Crystal, System, Functional, Remark, "Cl 2p3/2 core-level binding energy (CLBE, from the surface's pre-adsorption vacuum level, aligned to one measured peak) [eV]"
bare monoclinic-phase HfO2 (-111) substrate, "Cl atom (in Cl2P; bonded to P, and to Hf of the surface; one of 2 alike) of reacted PCl3 (split into Cl2P (on Hf and O) and Cl (on Hf)), adsorbate coverage of 0.76 per nm²", PBEsol ΔSCF on r²SCAN+rVV10 geometries, "its lab check passed, but had no case like this; other products may be lower", 204.89